First-principles data

According to PBE0-D3(BJ), gaseous [YCl3]2 has a molecular dipole of 0.03 D, an energy of the highest occupied molecular orbital of -9.25 eV, a calculated frontier orbital energy gap of 6.44 eV, a zero-point vibrational energy (ZPVE) of 18.7 kJ/mol, a standard molar entropy at 298 K of 511 J/(mol K) and a strongest infrared absorption peak, harmonic wavenumber of 388 cm^-1.